Computed values

| formula | case | method | remark | result |
|---|---|---|---|---|
| hydrogen abstraction from H$_2$O* by acac*, yielding OH* and Hacac*, on Ir(111) | Hacac: acetylacetone (enol), acac: acetylacetonate | harmonic transition-state theory on RPBE//rev-vdW-DF2 | - | common logarithm of the rate constant of the forward reaction in s⁻¹ per site, at 200 °C and unit coverages 6.1; common logarithm of the rate constant of the forward reaction in s⁻¹ per site, at 300 °C and unit coverages 7.1; common logarithm of the rate constant of the forward reaction in s⁻¹ per site, at 400 °C and unit coverages 7.8 |
| CH$_2$NH$_2$* → CH$_2$* + NH$_2$* on the Si-terminated (10$\bar{1}$1) surface of hexagonal MoSi$_2$ | - | rev-vdW-DF2 | not checked against measurements; the surface itself rearranges | ΔE$_{rxn}$ (species adsorbed separately) -1.13 eV |
| an isolated pair of neutral P and Br atoms | lowest electronic state found, classical scattering by the repulsive part of the potential, by centre-of-mass energy | scalar-relativistic ωB97M-V | not checked against measurements | momentum-transfer cross section at 100 eV 3.76 Å²; momentum-transfer cross section at 300 eV 2.14 Å²; momentum-transfer cross section at 1000 eV 1.05 Å²; momentum-transfer cross section at 3000 eV 0.491 Å² |
| bare Ru(0001) | W atom (in F5W; bonded to 5 F, and to Ru of the surface) of the adsorbed product of the step WF6 → WF5* + F*, coverage 0.99 per nm² | PBEsol ΔSCF on r2SCAN+rVV10 geometries | not checked against measurements; the product may have lower forms; less sure for a transition metal in a compound | W 4f7/2 BE shift from W with 6 bonded F neighbors in WF$_6$ vapor (WF of the adsorbate-free surface added) -6.49 eV |